Simulation summary

The etch step (*NH)2(*O)Si(OH) + HF(g) → (*NH)2SiF(OH) + *OH (HF breaking the Si-O back bond) on amorphous Si2N2O with 1.7 NH2, 3.4 OH and 3.4 NH per nm² (at the Si that starts bonded to O at 1.62, O at 1.66, N at 1.70 and N at 1.73 Å, whose 1.66 Å bond breaks, 1.18 nm² cell) was studied in r²SCAN+rVV10 (remark: its edge-sharing tetrahedra may be unusually reactive; one patch of a glass that a learned potential made; one site of one small amorphous model; the product has a lower form; the surface is metastable, as it has a lower form), where its change in outward dipole moment per cell from the initial surface to the adsorbed products equals 0.03 e Å.

MeOH adsorbed on GaN(0001), with H on three in four of the top Ga atoms (molecular adsorption, coverage 0.95 nm⁻²) was studied in r²SCAN+rVV10 (remark: the slab has an unscreened polarization field), where its length of the shortest adsorbate-to-surface O-Ga bond equals 2.00 Å, its largest C-O bond length change, adsorbed minus free molecule equals 0.029 Å, its largest O-H bond length change, adsorbed minus free molecule equals 0.019 Å and its largest C-H bond length change, adsorbed minus free molecule equals -0.009 Å.

gaseous CF3CHFCF3 (name: 1,1,1,2,3,3,3-heptafluoropropane) was studied in binary-encounter-Bethe (BEB) theory on G0W0 levels//ωB97X-D3(BJ) (remark: not checked against measurements), where its Maxwellian-averaged ionization rate coefficient at an electron temperature of 2 eV equals 2.1e-17 m³/s, its Maxwellian-averaged ionization rate coefficient at an electron temperature of 3 eV equals 4e-16 m³/s, its Maxwellian-averaged ionization rate coefficient at an electron temperature of 5 eV equals 5.2e-15 m³/s and its Maxwellian-averaged ionization rate coefficient at an electron temperature of 10 eV equals 4.6e-14 m³/s.

An O atom (in C5O5W; bonded to C; one of 5 alike) of reacted W(CO)6 (split into C5O5W (on Cu) and CO (on Cu)) on clean Cu(100) (θ = 0.99 nm⁻²) was studied in RPBE ΔSCF on r²SCAN+rVV10 geometries (remark: its lab check passed, but had no case like this; other products may be lower), where its O 1s binding energy (referenced to the Fermi level, calibrated to one measured line) equals 532.05 eV.

Pt(MeCp)Me3 adsorbed on a free monolayer of WS2 (coverage 0.72 per nm², intact) was studied in RPBE-D3//r²SCAN+rVV10 (remark: not checked against measurements), where its adsorbate binding energy Eb (more negative = stronger binding) equals -0.69 eV.

heavily sulfur-doped AlSb (F-43m, 1.1×10²¹ dopant atoms/cm³ on 6.25% of the antimony sites) (neutral dopants in a periodic supercell, lattice constants fixed at the undoped r2SCAN+rVV10 values, without SOC) was studied in HSE06 on r²SCAN geometries (remark: not checked against measurements), where its computed forbidden energy gap of the dopant-free host equals 1.738 eV.

Within transition-state theory on r²SCAN+rVV10, the reaction Si-O + H2 → Si-H + H-O of one molecule with one Si-O bond in amorphous phase of MgSiO3 (one scissile bond (1.56 Å, chosen for a low TS), attacked Si center bound to 4 O, leaving-group O to 1 Si and 1 Mg at 144° to the scissile bond) (remark: not checked against measurements; a learned potential made the glass; the search is unsure in glasses with a metal; the attacked bond doesn't fully break; no tunnelling or back reaction) is found to have a base-10 logarithm of the per-bond reaction rate in s⁻¹ under equilibrium with the gas phase (p = 1 bar, T = 400 °C) of -6.0 and a base-10 logarithm of the per-bond reaction rate in s⁻¹ under equilibrium with the gas phase (p = 1 bar, T = 900 °C) of -0.6.

An O atom (of a hydroxyl; neighbours Zn at 2.02 Å (which has 4 O), Ga at 2.03 Å (5 O), In at 2.30 Å (6 O); H at 0.971 Å; 0.97 Å from the defect) at interstitial H (charge +1; as a hydroxyl; nearest metals Ga at 2.4 Å, In at 2.5 Å, Ga at 2.5 Å, Zn at 2.6 Å and Ga at 2.9 Å) in amorphous In-Ga-Zn-O (In:Ga:Zn = 2:2:1) (spectral broadening 1 eV, measured ZnO peak used as the energy calibration standard) was studied in r²SCAN with half a core hole (remark: such values missed their lab check; a learned potential made the glass), where its O K-edge absorption threshold (taken at a cross-section of 0.25 Mb) equals 534.36 eV, its absorption-weighted mean photon energy ⟨E⟩ at the O K edge from 528 to 548 eV equals 539.99 eV, its O K-edge XAS peak position (1st of 4 peaks) equals 537.7 eV, its O K-edge XAS peak position (peak 2 of 4) equals 539.8 eV, its oxygen K-edge NEXAFS peak position (3rd peak out of 4) equals 543.0 eV and its position of the 4th of 4 absorption peaks at the O K edge equals 546.8 eV.

Within r²SCAN+rVV10//rev-vdW-DF2, atomic Cl adsorbed on Si-terminated NbSi2(10-12) precovered with 3.9 N(CH3)2 per nm² (1.53 nm² cell) (remark: the same calculation in rev-vdW-DF2 missed its lab check on clean surfaces; the surface itself rearranges) is found to have an adsorption energy ΔE_ads (exothermic negative) of -3.72 eV and a coverage-induced change in adsorption energy from the clean surface (positive if weaker) of 0.09 eV.

A Zn atom (bonded to 4 O; to 3 O without the defect; 1.81 Å from the defect) at an O vacancy (charge 0; the missing O was bonded to 4 Zn; nearest metals Zn at 1.7 Å, Zn at 1.8 Å, Zn at 2.0 Å, Zn at 3.1 Å and Zn at 3.3 Å) in a-Ga-Zn-O (cation ratio Ga:Zn = 1:2) was studied in r2SCAN (remark: such values missed their lab check; a learned potential made the glass), where its QCC C_Q for Zn-67 equals 26.0 MHz and its quadrupolar asymmetry parameter ηQ equals 0.33.

Within r2SCAN, an O atom (bonded to 3 In; 3.14 Å from the defect) at an O vacancy (charge 0; the missing O was bonded to 4 In; nearest metals In at 1.9 Å, In at 2.1 Å, In at 2.3 Å, In at 2.8 Å and In at 3.9 Å) in In2O3 (amorphous) (remark: such values missed their lab check; a learned potential made the glass; the structure isn't a minimum in HSE06; it may ionize in a larger cell) is found to have a nuclear quadrupole coupling constant C_Q of ¹⁷O of 5.69 MHz and a quadrupolar asymmetry parameter ηQ of 0.40.

Within optB88-vdW//rev-vdW-DF2, CH3CH2O adsorbed on Ru(0001) precovered with 3.1 Me-amd per nm² (1.59 nm² cell, Me-amd: N,N'-dimethylacetamidinate) (remark: the same calculation in rev-vdW-DF2 missed its lab check on clean surfaces; the clean surface's cell may differ in width) is found to have a coverage-induced change in adsorption energy from the clean surface (positive if weaker) of 0.76 eV.